Calculated properties

(100) orthorhombic Au2Ag surface (Pnma, #62), film thickness 11.6 Å / r²SCAN+SOC / density of states N(E) averaged over approximately EF ± 0.2 eV 0.315 states/eV per atom
Ir5CoAl4, (110) film, about 8 Å thick / DFT-PBEsol / density of states N(E) averaged over approximately EF ± 0.2 eV 0.714 states/eV per atom / degree of spin polarisation around EF -23.26 % / maximum site-projected spin moment 1.953 μB
(110) tetragonal CaBi surface (P4/mmm, #123), film thickness 7.9 Å / DFT-PBEsol (remark: doubtful) / density of states N(E) averaged over approximately EF ± 0.2 eV 0.836 states/eV per atom
(010) orthorhombic PuNiC2 surface (Amm2, #38), film thickness 4.5 Å / DFT-PBEsol / density of states N(E) averaged over approximately EF ± 0.2 eV 2.014 states/eV per atom / degree of spin polarisation around EF 79.06 % / maximum site-projected spin moment 4.449 μB
Zr4AuAg (P4/mmm), (110) surface, 9.2 Å film / DFT-PBEsol / density of states N(E) averaged over approximately EF ± 0.2 eV 1.397 states/eV per atom
(10-10) trigonal RhCo surface (P-3m1, #164), film thickness 11.3 Å / DFT-PBEsol / density of states N(E) averaged over approximately EF ± 0.2 eV 1.387 states/eV per atom / degree of spin polarisation around EF -24.58 % / maximum site-projected spin moment 1.869 μB
Ta5Mn4Rh (P4/mmm) / vdW-DF-cx / density of states N(E) averaged over approximately EF ± 0.2 eV 0.650 states/eV per atom
TaNbWMo (P4mm) / DFT-r2SCAN / density of states N(E) averaged over approximately EF ± 0.2 eV 0.642 states/eV per atom / ⟨vF⟩ 6.966 10⁵ m/s